Calculated properties

| Compound | Space group | System | Method | Remark | Result |
|---|---|---|---|---|---|
| intermetallic Fe5Co | #65 | (010)-oriented surface, film 17.9 angstroms in thickness | BLYP | - | density of states within about 0.2 eV of the Fermi energy 0.730 states/eV per atom; spin polarization ratio near the Fermi energy -0.52 %; largest on-site spin moment 2.638 μB |
| Au2Ag | Immm | (010) surface, 8.2 Å film | PW91 | - | density of states within about 0.2 eV of the Fermi energy 0.303 states/eV per atom |
| zinc-blende mercuric selenide | - | substitutional Bi on the Se site, substituted fraction x = 1/16 | DFT (r2SCAN) | - | a 6.216 Å; avg. dopant–NN distance (4 neighbors) 2.792 Å; volume change per atom 1.568 % |
| KRbCu2Cl3Br3 | Cm | - | PET-OMat-S (machine-learned potential) | - | formation energy per atom -1.12 eV/atom |
| GST-124 | #160 | atomically thin sheet, thickness 1 layer | r2SCAN+rVV10 | doubtful | ionization potential 4.66 eV |
| Sn5Ge11 | Pmm2 | - | DFT (LDA) | - | density of states within about 0.4 eV of the Fermi energy 0.070 states/eV per atom |
| lanthanum aluminum germanide | #109 | (110)-oriented surface, film 6.2 angstroms in thickness | DFT-PBE | - | E_vac − EF 3.46 eV |
| NiCuAl | Imm2 | (110) surface, 10.5 Å film | DFT-PBEsol | - | E_vac − EF 5.01 eV |